Computed values

monoclinic Hf₂Ta₂C₃ (space group C2/m, No. 12) by DFT (PBEsol) -> density 13.73 g/cm³, energy above competing phases 14 meV/atom, states at Fermi level 0.29 per eV per atom
orthorhombic Mg₄CdV₃F₁₆ (space group Imm2, No. 44) by r²SCAN+U -> density 3.83 g/cm³, energy above competing phases 25 meV/atom
orthorhombic Rh₆InAl₄Sn (space group Pmmm, No. 47) by r2SCAN meta-GGA -> density 9.25 g/cm³, energy above competing phases 48 meV/atom, cohesive energy 5.29 eV/atom, states at Fermi level 0.25 per eV per atom
monoclinic Cd₁₂As₇Te₂ (space group C2/m, No. 12) by r2SCAN meta-GGA -> density 6.05 g/cm³, cohesive energy 2.00 eV/atom, states at Fermi level 0.207 per eV per atom
InGaN2 (space group Pmc21) by r2SCAN meta-GGA -> density 6.61 g/cm³, energy above competing phases 33 meV/atom, cohesive energy 4.05 eV/atom
rhombohedral CdCN₂ (space group R-3m, No. 166) by r2SCAN meta-GGA -> density 4.80 g/cm³, energy above competing phases -12 meV/atom, cohesive energy 4.58 eV/atom
rhombohedral Cu₃WAsSe₃ (space group R3m, No. 160) by r2SCAN meta-GGA -> density 6.49 g/cm³, cohesive energy 4.06 eV/atom
Mo3Si4 (space group I4/mmm) by r2SCAN meta-GGA -> density 6.94 g/cm³, energy above competing phases 34 meV/atom, cohesive energy 5.49 eV/atom, states at Fermi level 0.24 per eV per atom